formula & space group & case & measured & theory & remark & result \\
\hline
Mg₂Zn₃SeS₄ & I4̄m2 & - & - & r2SCAN, of the electrons alone, at long wavelengths & - & optical birefringence 0.031; optical refractive index 2.194 \\
α-MnTe & P63/mmc & - & formation enthalpy = -111.3 kJ/mol (NiAs type) & r2SCAN & - & formation energy per atom -0.56 eV per atom \\
La₂SnAs & Cmcm & - & - & derived from Eliashberg theory (on r2SCAN's linear response, with PBEsol's spin-orbit correction) & - & Jd (clean limit) 2.03 MA/cm² \\
SiTe & Cmc2₁ & - & - & an optimally tuned hybrid (PBE-based, with a spin-orbit correction) & - & calculated direct–fundamental bandgap difference (optimally tuned hybrid functional) 0.14 eV \\
V3AlC2 & P63/mmc & - & - & isotropic Eliashberg theory in r2SCAN & - & isotropic Migdal–Eliashberg critical temperature 0.0 K \\
Al₁₁O₁₅N & P1 & - & - & r2SCAN & - & magnetic moment 0.00 μB per atom \\
LuZn₃P₃ & P6₃/mmc & gap: HSE06, wavelength: 589, thickness: 500 & - & r2SCAN with independent particles and HSE06's gap, at long wavelengths & - & long-wavelength refractive index (IPA) 3.28; long-wavelength birefringence in the independent-particle approximation 0.017 \\
DyB₂C₂ & P4/mbm & - & - & PBEsol & 4f moments left out & magnetic moment 0.00 μB per atom \\
Sc4BiS2 & R-3m & - & - & r2SCAN & - & bulk modulus B 77 GPa \\
spinel ZnAl₂Se₄ & - & (111) surface plane & - & r2SCAN & - & ionization potential (IP) 5.53 eV \\
Li2Ni3AlO6 & C2 & - & - & r2SCAN+U & - & MFP above which phonons contribute half of κL at room temperature from the Boltzmann transport equation with r²SCAN+U 48.2 nm; 4-phonon to total scattering rate ratio τ_4ph⁻¹/τ_tot⁻¹ for heat-carrying modes (phonon BTE, r2SCAN+U, 300 K) 8.0 % \\
BaSr₂Sn₃O₉ & C2 & (112̄) surface plane & - & r2SCAN+rVV10 & - & E_surf 1.45 J/m² \\
Bi₂WO₆ & Aea2 & - & - & HSE06 & - & calculated minimum direct band gap 3.14 eV \\
Cu2CdSiTeSe3 & Cm & - & - & r2SCAN & - & magnetic moment 0.00 μB per atom \\
BaZnGaF₇ & P2₁/c & - & - & r2SCAN0 & - & magnetic moment 0.00 μB per atom \\
Cu₂InS₃ & Cc & (110) surface plane & - & r2SCAN+rVV10 & - & E_surf 0.72 J/m² \\